Simulation summary

When BaY2NiO5 (No. 71) is calculated with r²SCAN+U, the bulk modulus is 144 GPa.
We ran r²SCAN on Fe8Ga (R-3) and found that its bulk modulus is 166 GPa.
When CuTaO3F (No. 2) is calculated with r²SCAN+U, the bulk modulus is 111 GPa.
When Sc2Cu3Si (No. 194) is calculated with r²SCAN, the bulk modulus is 125 GPa.
We ran r²SCAN on Ti4Se (P2/c) and found that its bulk modulus is 103 GPa.
We ran r²SCAN on Ag6ZnSn (No. 38) and found that its bulk modulus is 94 GPa.
When Co6InGa5 (No. 164) is calculated with r²SCAN, the bulk modulus is 170 GPa.
When Ba3Zn4 (Immm) is calculated with r²SCAN, the bulk modulus is 19 GPa.
We ran r²SCAN on gold (No. 225) and found that its bulk modulus is 154 GPa. Experimentally, Au (Fm-3m) has a bulk modulus of 173 GPa (fcc).
When Co7Pt (Fm-3m) is calculated with r²SCAN, the bulk modulus is 209 GPa.
We ran r²SCAN on Sc3CdN (No. 221) and found that its bulk modulus is 111 GPa.
When Fe5Ir4 (No. 139) is calculated with r²SCAN, the bulk modulus is 230 GPa.
We ran r²SCAN on Y4MnTe7 (No. 8) and found that its bulk modulus is 50 GPa.
We ran r²SCAN on Y5GeS4 (No. 87) and found that its bulk modulus is 90 GPa.
We ran r²SCAN+rVV10 on La4Ir2I3 (No. 164) and found that its bulk modulus is 34 GPa.
When CsBa2Bi2O7 (No. 139) is calculated with r²SCAN, the bulk modulus is 96 GPa.